Crystal, Space group, Method, Result
Ca2ScAlSe5, Cmc21, DFT (r2SCAN), elastic modulus c44 24.2 GPa; elastic modulus c55 30.2 GPa; elastic modulus c66 28.0 GPa
ZrRhAs, F-43m, DFT (r2SCAN), elastic modulus c11 227 GPa; elastic modulus c12 127 GPa; elastic modulus c44 74.4 GPa
orthorhombic Ag2SiSe3, "Cmc2_1, #36", r²SCAN+rVV10 and r²SCAN, elastic modulus c44 10.0 GPa; elastic modulus c55 13.8 GPa; elastic modulus c66 12.5 GPa
orthorhombic Ca2MgBiSb, "Cmc2_1, #36", r²SCAN+rVV10 and r²SCAN, elastic modulus c11 92.3 GPa; elastic modulus c12 31.6 GPa; elastic modulus c13 25.0 GPa; elastic modulus c22 70.4 GPa; elastic modulus c23 19.2 GPa; elastic modulus c33 41.0 GPa
orthorhombic Lu2WO6, "P2_12_12_1, #19", DFT (r2SCAN), elastic modulus c44 70.9 GPa; elastic modulus c55 68.5 GPa; elastic modulus c66 75.5 GPa
orthorhombic YAuTe2, "Ima2, #46", r²SCAN+rVV10 and r²SCAN, elastic modulus c11 111 GPa; elastic modulus c12 45.1 GPa; elastic modulus c13 26.5 GPa; elastic modulus c22 107 GPa; elastic modulus c23 28.3 GPa; elastic modulus c33 64.0 GPa
trigonal CdZnTe2, "P3m1, #156", r²SCAN+rVV10 and r²SCAN, elastic modulus c11 68.5 GPa; elastic modulus c12 35.3 GPa; elastic modulus c13 29.3 GPa; elastic modulus c33 89.8 GPa; elastic modulus c44 14.3 GPa; elastic modulus c14 0.3 GPa
SrGe3Se4, Pm, r²SCAN+rVV10 and r²SCAN, elastic modulus c46 1.1 GPa
orthorhombic Ca2Ga2O5, "Ima2, #46", DFT (r2SCAN), elastic modulus c11 214 GPa; elastic modulus c12 125 GPa; elastic modulus c13 97.6 GPa; elastic modulus c22 253 GPa; elastic modulus c23 75.5 GPa; elastic modulus c33 246 GPa
monoclinic MgCdS2, "Cm, #8", DFT (r2SCAN), elastic modulus c44 25.1 GPa; elastic modulus c55 20.3 GPa; elastic modulus c66 13.9 GPa; elastic modulus c15 3.1 GPa; elastic modulus c25 6.9 GPa; elastic modulus c35 -10.4 GPa
cubic TiRuTe, "F-43m, #216", DFT (r2SCAN), elastic modulus c11 241 GPa; elastic modulus c12 118 GPa; elastic modulus c44 58.0 GPa
Ag2CdSiSe4, I-42m, r²SCAN+rVV10 and r²SCAN, elastic modulus c11 69.9 GPa; elastic modulus c12 53.0 GPa; elastic modulus c13 51.6 GPa; elastic modulus c33 72.1 GPa; elastic modulus c44 13.5 GPa; elastic modulus c66 20.9 GPa
tetragonal MnNbMoO6, "P4_2nm, #102", r²SCAN+U and HSE06, elastic modulus c11 245 GPa; elastic modulus c12 153 GPa; elastic modulus c13 134 GPa; elastic modulus c33 299 GPa; elastic modulus c44 64.4 GPa; elastic modulus c66 171 GPa
rhombohedral CaIn2SnO6, "R3, #146", DFT (r2SCAN), elastic modulus c11 269 GPa; elastic modulus c12 139 GPa; elastic modulus c13 103 GPa; elastic modulus c33 215 GPa; elastic modulus c44 65.1 GPa; elastic modulus c14 6.6 GPa
monoclinic Bi7O5F11, "C2, #5", DFT (r2SCAN), elastic modulus c44 24.8 GPa; elastic modulus c55 37.1 GPa; elastic modulus c66 24.1 GPa; elastic modulus c15 6.9 GPa; elastic modulus c25 -0.8 GPa; elastic modulus c35 0.4 GPa
hexagonal Ca2V3O8, "P6_3, #173", r²SCAN+U and HSE06, elastic modulus c11 191 GPa; elastic modulus c12 119 GPa; elastic modulus c13 84.7 GPa; elastic modulus c33 175 GPa; elastic modulus c44 17.2 GPa
monoclinic La2BiO5, "C2, #5", DFT (r2SCAN), elastic modulus c44 24.1 GPa; elastic modulus c55 42.0 GPa; elastic modulus c66 27.3 GPa; elastic modulus c15 -4.2 GPa; elastic modulus c25 -2.1 GPa; elastic modulus c35 -10.5 GPa
SrZnSnSe4, Ama2, r²SCAN+rVV10 and r²SCAN, elastic modulus c44 26.0 GPa; elastic modulus c55 16.5 GPa; elastic modulus c66 13.6 GPa
monoclinic TiSnO4, "Cm, #8", DFT (r2SCAN), elastic modulus c46 36.1 GPa
monoclinic CuH10C10P2O2I, "C2, #5", r²SCAN+rVV10 and r²SCAN, elastic modulus c11 19.4 GPa; elastic modulus c12 10.4 GPa; elastic modulus c13 9.5 GPa; elastic modulus c22 16.4 GPa; elastic modulus c23 9.6 GPa; elastic modulus c33 19.5 GPa
hexagonal potassium fluorosilicate, -, DFT (r2SCAN), elastic modulus c11 54.8 GPa; elastic modulus c12 21.4 GPa; elastic modulus c13 18.4 GPa; elastic modulus c33 48.5 GPa; elastic modulus c44 14.7 GPa
monoclinic ZnMnAl4Se8, "C2, #5", r²SCAN and HSE06, elastic modulus c44 34.9 GPa; elastic modulus c55 16.1 GPa; elastic modulus c66 35.1 GPa; elastic modulus c15 -1.3 GPa; elastic modulus c25 0.0 GPa; elastic modulus c35 1.3 GPa
Sr3GeO5, I4cm, DFT (r2SCAN), elastic modulus c11 139 GPa; elastic modulus c12 41.6 GPa; elastic modulus c13 60.8 GPa; elastic modulus c33 138 GPa; elastic modulus c44 66.0 GPa; elastic modulus c66 48.1 GPa
cubic RhAsTe, "P2_13, #198", DFT (r2SCAN), elastic modulus c11 275 GPa; elastic modulus c12 55.9 GPa; elastic modulus c44 70.4 GPa